Computed values

1. Ag (space group Fm-3m), free-standing 1.19 nm thick (111) film, 5 atomic layers, with 6.9 N atoms/nm² adsorbed in an ordered layer on the top face: DFT (r2SCAN) (remark: not checked against measurements; magnetic here, unlike the bulk, perhaps spuriously; the adsorbed layer is unstable against desorbing as molecules) surface binding energy per adsorbed N atom with respect to ½ N2 (negative if favourable, not ZPE-corrected) 3.24 eV